Calculated properties

With DFT (LDA), we obtain for H5P3O10 (space group No. 2) an E_f of -1.92 eV per atom.

Calculations on YTi2Ga4(101) (space group No. 139) (12.5 Å thin film) with DFT (LDA) yield a mean NN distance of 2.619 Å, a film thickness t from the outermost nuclear positions of 10.61 Å and a min. internuclear distance of 2.498 Å.

With DFT-r2SCAN, we obtain for trigonal tellurium(0001) (space group No. 152) (8.0 Å thin film) (remark: doubtful: it includes the strain energy of another functional's geometry) a surface energy γ of 0.59 J m⁻².

Calculations on Li2RuSb2 (space group No. 63) with DFT (LDA) yield a mean density of states in a window of roughly ±0.4 eV centred on E_F of 0.491 states/eV per atom.

With DFT-r2SCAN, we obtain for a neutral Mo-on-Se antisite (site 2 of 3) in TaMoSe3Te (space group P3m1) (24-atom cell, from the pure elements) (remark: doubtful: it includes the strain energy of another functional's geometry) a formation enthalpy of 3.64 eV.

With rSCAN, we obtain for SnGe3 (space group No. 160) a mean density of states in a window of roughly ±0.4 eV centred on E_F of 0.051 states/eV per atom.

With DFT-PBEsol, we obtain for a sheet of MnNiCl4 an ionisation energy of 5.95 eV.

With DFT-PBEsol, we obtain for Li2AgNbS4 (space group No. 111) an ε_∞ (isotropic average) of 3.743, an orientationally averaged refractive index in the long-wavelength limit of 1.935 and a refractive index difference n_e − n_o of 0.299.

Calculations on MoCr2Ge6(001) (space group No. 21) (13.4 Å thin film) with DFT-PBE (remark: doubtful) yield a mean NN distance of 2.515 Å, a film thickness t from the outermost nuclear positions of 11.47 Å and a min. internuclear distance of 2.399 Å.

Calculations on a (11-20) slab of aluminum (thickness ≈ 10 Å) with DFT-PBE yield a mean density of states in a window of roughly ±0.2 eV centred on E_F of 0.505 states/eV per atom.

With DFT (LDA), we obtain for a sheet of Mg2ZnCl6 (space group C2/m) (1 layer) an E_vac − E_CBM of 3.16 eV.

Calculations on Cd3HgS4 (space group No. 6) with DFT-PBE yield an average distance from S to its 4 nearest neighbors of 2.572 Å.

With DFT-PBE, we obtain for an isolated sheet of Mo2SSe2Te (space group No. 11) (thickness of 2 layers) a computed E_g of 1.21 eV.

With DFT-PBE, we obtain for HfTi2VSi4 (space group No. 47) a volume of 15.0 Å³/atom.

With DFT-PBE, we obtain for PdAu(110) (space group No. 221) (13.7 Å thin film) a mean density of states in a window of roughly ±0.2 eV centred on E_F of 0.746 states/eV per atom.

Calculations on a Si substitutional on Al (Si_Al) (site 2 of 4) in GaAl2N3 (space group No. 8) (1 of 8 replaced) with DFT-PBEsol (remark: doubtful: it includes the strain energy of another functional's geometry) yield a substitution energy E_sub of 2.63 eV.

With DFT-PBE, we obtain for titanium monosilicide (space group No. 65) an E_f of -0.53 eV per atom. In experiments on TiSi (orthorhombic, Pnma), the formation enthalpy is -39.2 kcal/mol.

Calculations on the neutral N vacancy (V_N) in boron nitride (space group No. 42) (calculated in a cell of 24 atoms) with DFT-PBE yield a computed largest gap near E_F of 2.282 eV and a computed gap between the highest occupied and lowest unoccupied levels of 0.000 eV. When undoped BN (phase not stated) is measured, the band gap is 6.4 eV (300 K, indirect).

Calculations on In6As2SbP3 (space group No. 8) with DFT-PBE yield a crystal density of 5.949 g cm⁻³, a mean NN distance of 2.675 Å, a lattice constant a of 5.746 Å, a b-axis lattice constant of 5.745 Å, a lattice constant c of 17.82 Å and a lattice angle β of the conventional cell of 90.06 °.

Calculations on B1 lead sulfide(001) (14.8 Å thin film) with DFT-r2SCAN yield an ionisation energy of 4.43 eV. In the lab, PbS (Fm-3m) shows an ionisation energy of 5 eV (photoemission threshold).

With PBE+D3(BJ), we obtain for Sb substituting for S (site 1 of 3) in W2S3Se (space group R3m) (1 in 12) a lattice constant a of 3.213 Å, a lattice constant c of 36.82 Å, an average distance from the dopant site to its 3 nearest neighbors of 2.740 Å and a volume change per atom of 1.719 %.

With SevenNet-0+D3(BJ) (machine-learned potential), we obtain for NaH4AsO5 (space group No. 11) an E_f of -1.34 eV per atom.

Calculations on the (100) surface of Sc2AlN3 (space group Cmc21) (16.0 Å film) with DFT-PBE (remark: doubtful: it includes the strain energy of another functional's geometry) yield a surface energy γ of 1.40 J m⁻².

Calculations on the (001) surface of Ag (space group Fm-3m) (8.2 Å film) with DFT-PBEsol yield an electron work function of 4.35 eV. Experimentally, it has a work function of 4.64 eV (fcc, single crystal, (001) face).

Calculations on the neutral Ge vacancy (V_Ge) (site 3 of 3) in Ge3Si3N8 (space group No. 6) (supercell size: 28 atoms, reference: pure elements) with SevenNet-0+D3(BJ) (machine-learned potential) yield a formation enthalpy of 9.00 eV.

Calculations on the neutral Te vacancy (V_Te) (next to 1 Pd and 2 Pt) in PtPdTe2Se2 (space group No. 6) (supercell size: 24 atoms, reference: pure elements) with DFT-PBEsol yield a formation enthalpy of 1.88 eV.

With MACE-MPA-0 (machine-learned potential), we obtain for In2ScGaO6 (space group No. 146) a polycrystalline shear wave velocity of 3.404 km/s and a θ_D from elastic constants of 494.9 K.

With PBE+D3, we obtain for BaSnS2(010) (space group No. 14) (6.0 Å thin film) an E_vac − E_CBM of 1.73 eV.

Calculations on strontium(311) (space group No. 229) (8.0 Å thin film) with AM05 yield an electron work function of 0.93 eV. Experiment gives Sr (phase not stated) a work function of 2.59 eV (polycrystal, not well substantiated, thermionic).

Calculations on a neutral Li-on-Ta antisite (Li_Ta) in Li2TaNbO6 (space group No. 146) (supercell size: 40 atoms, reference: pure elements) with DFT-PBE yield a formation enthalpy of 13.18 eV.

With DFT-r2SCAN, we obtain for the neutral S vacancy (V_S) in a sheet of tin disulfide (calculated in a cell of 36 atoms) an ionisation energy of 6.00 eV.

With r2SCAN+rVV10, we obtain for NbWSi4(010) (space group No. 65) (8.0 Å thin film) (remark: doubtful: it includes the strain energy of another functional's geometry) a surface energy γ of 2.41 J m⁻².